DFT results

At the r2SCAN+rVV10 level, CsLaI₄ [Cmc2₁] shows a magnitude of the La quadrupole coupling constant of 33.0 MHz and a position of the highest-frequency peak in the lanthanum NQR spectrum of 7.00 MHz.

At the DFT (r2SCAN) level, SrZnSnF$_{6}$ [P312] shows a magnitude of the Zn quadrupole coupling constant of 1.11 MHz, a position of the highest-frequency peak in the zinc NQR spectrum of 0.334 MHz, a V$_{zz}$(Sn) of 0.39 ×10²¹ V/m², a quadrupole asymmetry parameter for tin of 0.00, a V$_{zz}$(F) of 6.76 ×10²¹ V/m² and a quadrupole asymmetry parameter for fluorine of 0.51.

According to DFT (r2SCAN), MgNi$_{3}$In$_{2}$ [Cmmm] has a magnitude of the In quadrupole coupling constant of 35.7 MHz and a position of the highest-frequency peak in the indium NQR spectrum of 5.95 MHz.

According to r2SCAN+rVV10, C$_{7}$H$_{8}$BrNO$_{2}$ [P2$_{1}$/c] has a magnitude of the Br quadrupole coupling constant of 37.2 MHz and a position of the highest-frequency peak in the bromine NQR spectrum of 19.1 MHz.

According to DFT (r2SCAN), MgNi3Rh3P4 [P-6m2] has a magnitude of the Ni quadrupole coupling constant of 4.00 MHz, a position of the highest-frequency peak in the nickel NQR spectrum of 2.00 MHz, a V$_{zz}$(Rh) of 2.57 ×10²¹ V/m² and a quadrupole asymmetry parameter for rhodium of 0.63.

At the DFT (r2SCAN) level, LaMnN$_{2}$ [Pmmn] shows a magnitude of the Mn quadrupole coupling constant of 17.8 MHz and a position of the highest-frequency peak in the manganese NQR spectrum of 5.30 MHz.

According to DFT (r2SCAN), NbCoPt$_{2}$ [P4/mmm] has a magnitude of the Co quadrupole coupling constant of 25.6 MHz and a position of the highest-frequency peak in the cobalt NQR spectrum of 5.48 MHz.

At the r2SCAN+rVV10 level, Rb2Sc2As2O [I4/mmm] shows a magnitude of the Sc quadrupole coupling constant of 13.5 MHz, a position of the highest-frequency peak in the scandium NQR spectrum of 2.66 MHz, a V$_{zz}$(As) of -0.38 ×10²¹ V/m², a quadrupole asymmetry parameter for arsenic of 0.00, a magnitude of the As quadrupole coupling constant of 2.84 MHz and a position of the highest-frequency peak in the arsenic NQR spectrum of 1.42 MHz.

At the DFT (r2SCAN) level, Sr$_{2}$Mg$_{3}$In$_{2}$ [C2/m] shows a magnitude of the In quadrupole coupling constant of 161 MHz and a position of the highest-frequency peak in the indium NQR spectrum of 26.8 MHz.

At the r2SCAN+U level, CoPt2O6 [P-31m] shows a magnitude of the O quadrupole coupling constant of 5.92 MHz and a position of the highest-frequency peak in the oxygen NQR spectrum of 1.74 MHz.

At the DFT (r2SCAN) level, SrCu$_{2}$GeS$_{4}$ [C2] shows a magnitude of the Cu quadrupole coupling constant of 45.8 MHz, a position of the highest-frequency peak in the copper NQR spectrum of 24.4 MHz, a V$_{zz}$(Ge) of 1.66 ×10²¹ V/m², a quadrupole asymmetry parameter for germanium of 0.15, a magnitude of the Ge quadrupole coupling constant of 7.87 MHz and a position of the highest-frequency peak in the germanium NQR spectrum of 1.31 MHz.

At the DFT (r2SCAN) level, usovite (Ba$_{2}$CaMgAl$_{2}$F$_{14}$) shows a magnitude of the Ca quadrupole coupling constant of 3.82 MHz, a position of the highest-frequency peak in the calcium NQR spectrum of 0.798 MHz, a V$_{zz}$(Mg) of -1.43 ×10²¹ V/m², a quadrupole asymmetry parameter for magnesium of 0.80, a magnitude of the Mg quadrupole coupling constant of 6.87 MHz and a position of the highest-frequency peak in the magnesium NQR spectrum of 1.88 MHz.